First-principles data

- bare Ru(0001) slab, reaction Hf(OtBu)4 → C16H35HfO4* + H* (by C-H scission; Hf(OtBu)4 = tetrakis(tert-butoxo)hafnium) at a full inhibitor layer of butanethiol (bound by BuSH → C4H9S* + ½ H2; 5.7 per nm²), less one molecule per cell,, A = 1.57 nm² per cell: r²SCAN+rVV10 transition-state Bader charge of the reacting Ru atom 0.09 e, transition-state Bader charge of the reacting C atom -0.16 e, transition-state Bader charge of the reacting H atom -0.06 e